First-principles data

AgAu3S2 (R-3m)
functional: r²SCAN+rVV10
EFG V_zz (Au): -47.3 ×10²¹ V/m²
EFG asymmetry (Au): 0.04
magnitude of e²qQ/h at the Au site: 626 MHz
frequency of the uppermost Au NQR line: 313 MHz